crystal	system	functional	remark	result
pristine TiN(100)	reaction C4H12NSi* + H2 → C4H13NSi + H* at a full inhibitor layer of bis(dimethylamino)dimethylsilane (bound by SiMe2(NMe2)2 → SiC4H12N* + C2H6N*; 1.1 per nm²), 1.78 nm² cell, gas at 10 Pa	transition-state theory on rev-vdW-DF2//r2SCAN+rVV10	r2SCAN+rVV10 missed its lab check on layers' densities and losses; its electronic state is in doubt; other bonds change too	log10 of the net rate per site in s⁻¹ at 150 °C, ignoring competing reactions -24.7; log10 of the net rate per site in s⁻¹ at 250 °C, ignoring competing reactions -19.4; log10 of the net rate per site in s⁻¹ at 350 °C, ignoring competing reactions -15.8; log10 of the net rate per site in s⁻¹ at 450 °C, ignoring competing reactions -13.2
a-Si3N4 slab terminated by NH2 (4.3 nm⁻²) and NH (4.3 nm⁻²)	reaction Ru(dmbd)(CO)3 → RuC9H10O3(NH2)* (in which the surface's Si-N bond parts, with what it took from the surface in brackets; Ru(dmbd)(CO)3 = tricarbonyl(2,3-dimethylbutadiene)ruthenium) at a full inhibitor layer of acetic acid (bound by AcOH + NH2* → C2H3O2* + NH3; 4.3 per nm²), less one molecule per cell,, 1.16 nm² cell, gas at 10 Pa	transition-state theory on rev-vdW-DF2//r2SCAN+rVV10	not checked against measurements; an unconfirmed saddle; its edge-sharing tetrahedra may be unusually reactive; one patch of a glass that a learned potential made; the slab has a lower form; with estimated vibrations	log10 of the net rate per site in s⁻¹ at 150 °C, ignoring competing reactions -16.2; log10 of the net rate per site in s⁻¹ at 250 °C, ignoring competing reactions -13.7; log10 of the net rate per site in s⁻¹ at 350 °C, ignoring competing reactions -13.3